Compound	Space group	System	Theory	Remark	Result
C	Fd-3m, no. 227	Mo_C, charge state 0, 2 unpaired spins	r2SCAN + T-matrix	not checked against measurements; leaves out scattering by the defect's spin or reorientation	frequency of resonant phonon scattering 5.5 THz
beryllium–sulfur neutral-atom pair in isolation	-	lowest electronic state found, relative to the separated-atom limit	scalar-relativistic r2SCAN	not checked against measurements	two-body interaction energy at 1.3 Å separation 1.611 eV; two-body interaction energy at 1.4 Å separation -1.038 eV; two-body interaction energy at 1.5 Å separation -2.591 eV
NiSi	Pmmn, no. 59	top surface (111), transport along [1-10], monocrystalline, completely diffuse boundary scattering, cell chosen with a < b	r2SCAN + a Boltzmann size-effect model	not checked against measurements; its bulk resistivity comes from a calculation that missed its lab check	electrical resistivity as a 5 nm thin film at 295 K 24.4 μΩ·cm; electrical resistivity as a 10 nm thin film at 295 K 18.1 μΩ·cm; electrical resistivity as a 20 nm thin film at 295 K 14.6 μΩ·cm
4H-SiC(0001), with one OH on each top Si atom	-	reaction O-H* + Hf(NMe2)4 → O-Hf(NMe2)3* + HNMe2 (first ligand exchange), lateral cell area of 0.98 nm²	ωB97M-V//r2SCAN+rVV10	r2SCAN+rVV10 missed its lab check on barriers; a barrierless path may exist; a lower path may exist; on the hexagonally stacked one of this polytype's two terraces; other bonds change too	energy barrier of the reverse surface reaction, from adsorbed products 1.44 eV
InGaZnO₄ (amorphous)	-	In atom (bonded to 6 O; to 5 O without the defect; 3.64 Å from the defect) at interstitial H (charge +1; as a hydroxyl; nearest metals Zn at 2.3 Å, Zn at 2.3 Å, Zn at 2.5 Å, In at 2.6 Å and Ga at 2.9 Å)	LAK on r2SCAN geometries	such values missed their lab check, which had only other elements; a learned potential made the glass	C_Q(¹¹⁵In) 413 MHz
Si-H bond cleavage in Si(SiH₃)₃-H (Si cluster model) by aqueous NH₃	-	explicit solvation by 3 extra waters, 1 molar etchant, direct channel, not via an adduct	DLPNO-CCSD(T)/CBS//B3LYP-D4 plus ωB97M-V/SMD solvation	this method missed its lab check	ΔG‡(25 °C, largest rise from reactants or any earlier minimum) 175.5 kJ mol⁻¹; lg(k/s⁻¹) per bond from Eyring theory at 25 °C and c(etchant) = 1 mol/L -18.0
atomic N adlayer on Cu(111)	-	lateral cell area: 0.9 nm²	rev-vdW-DF2	the surface itself rearranges	average formation energy per adsorbate at a coverage of 4.4 nm⁻², relative to gas-phase N₂ 0.91 eV; average formation energy per adsorbate at a coverage of 6.7 nm⁻², relative to gas-phase N₂ 0.97 eV
an O vacancy near the interface of amorphous Al2O3 on amorphous In3GaZn2O8	-	1.4 Å into the amorphous Al2O3 from interface 2, total charge 0, reaction: the O vacancy + H2 → 2 H on its cations	DFT-r2SCAN	one path at one site in one model; the reactants have a lower arrangement; only H's modes are counted; not checked against measurements	ZPE(TS) − ZPE(initial state), H isotope -0.076 eV; ZPE(TS) − ZPE(initial state), D isotope -0.054 eV; zero-point vibrational energy correction to the reverse activation barrier, ordinary hydrogen (¹H) -0.079 eV; ΔZPE of the reverse barrier with deuterium -0.056 eV; zero-point vibrational energy (ZPVE) correction to the energy of reaction, with H 0.003 eV; ZPE correction to the reaction energy (D) 0.002 eV
layered hexagonal (held flat) Al0.75Sc0.25N with Si on 6.25% of the cation sites and compensating vacancies on 2.08% of the cation sites	-	stress-free, one quasi-random Al32Sc12Si3N48 cell	r2SCAN+rVV10	not checked against measurements	lattice parameter a 3.380 Å; c-axis length 4.256 Å
an isolated pair of neutral Ti and As atoms	-	lowest electronic state found, positive if the As end is positive	scalar-relativistic r2SCAN	-	dipole moment at a separation of 2 Å -4.90 D
cubic BAs	F-43m, no. 216	La_B, neutral, La relaxed off-center	r2SCAN + T-matrix and Boltzmann transport	this method missed its lab check; rough, as an atom is too loosely held to be harmonic; its structure depends on the supercell's size	κ_L at 300 K with 1 × 10¹⁷ defects/cm³ 1400 W/(m K); lattice component of the thermal conductivity at 300 K with 1 × 10¹⁸ defects per cm³ 1050 W/(m K); k_L (300 K, defect conc. 1e19 cm⁻³) 355 W/(m K); phonon thermal conductivity at 300 K and a defect density of 1 × 10²⁰ cm⁻³ 73.4 W/(m K)
[Si(C₃H₅O₃)(OH)₃](aq)	-	tetrahedral, singlet, ligand bound by 1 alcohol O, protonated at carboxyl O; ligand, in any protonation state: L-lactate	B3LYP-D4/C-PCM with no outer waters	-	O-H bond distance (most positive H) 0.977 Å; zero-point energy 335.6 kJ mol⁻¹; silicon coordination number (CN) 4